- reaction Zr(N(CH3)2)3(Cp)* + H* → Zr(N(CH3)2)3* + CpH* on Al-terminated D023-ZrAl3(110): r2SCAN+rVV10//rev-vdW-DF2 (remark: this method puts whole depositions too far uphill) surface reaction energy ΔE, each adsorbate in its own cell -0.40 eV
- α-cristobalite SiO₂(101) slab with 4.9 single Si–OH groups per square nanometer of surface, reaction O-AlMe2* + MeNH2 → O-AlMe(NHMe)* + CH4 (co-reactant's ligand exchange; following O-H* + AlMe3 → O-AlMe2* + CH4; the grafted Al is bonded to one O and one OH of the surface), 1.63 nm² cell: RPBE//r2SCAN+rVV10 (remark: not checked against measurements) E(separated products) − E(separated reactants) at the best site found -1.01 eV, ΔE (separated reactants → adsorbed products, before desorption) -0.21 eV
- reaction Ir(EtCp)(cod)* → Ir(cyclo[C(CHCH3)CHCHCHCH])(cod)* + H* on Ir(211), cod: 1,5-cyclooctadiene: r2SCAN+rVV10//rev-vdW-DF2 (remark: this method puts whole depositions too far uphill; an adsorbate's ring lies on the surface, and has nearly left its metal) surface reaction energy ΔE, each adsorbate in its own cell -1.17 eV
- surface reaction CCHNH_ads → CCHN_ads + H_ads on CoSi₂(110), Co/Si termination: RPBE//rev-vdW-DF2 (remark: not checked against measurements) surface reaction energy ΔE, each adsorbate in its own cell 0.22 eV
- elementary step Zn(C₂H₅)(acac)* ⟶ C₂H₅* + Zn(acac)* on a Co(0001) slab, acac: acetylacetonate: optB88-vdW//rev-vdW-DF2 (remark: this method puts whole depositions too far uphill; a bond is so stretched that an adsorbate may be little more than its pieces) surface reaction energy ΔE, each adsorbate in its own cell -0.37 eV
- the reaction SiF3N(CH3)2* → SiF2N(CH3)2* + F* on Si/Ti-terminated C54-TiSi2(131) (axes a < b < c): rev-vdW-DF2 (remark: not checked against measurements) surface reaction energy ΔE, each adsorbate in its own cell -1.52 eV
- the reaction CH3C(CH2)2NH2* → CH3C(CH)(CH2)NH2* + H* on Pt(111): r2SCAN+rVV10//rev-vdW-DF2 (remark: not checked against measurements) surface reaction energy ΔE, each adsorbate in its own cell 0.56 eV
- HCOOH* dissociation into HCO* and OH* on Cl-precovered Mo(321) (7.2 Cl/nm²), 1.11 nm² cell: rev-vdW-DF2 (remark: not checked against measurements; the layer rearranges into a higher form than its reference, and a lower one may exist) surface reaction energy ΔE, each adsorbate in its own cell -1.54 eV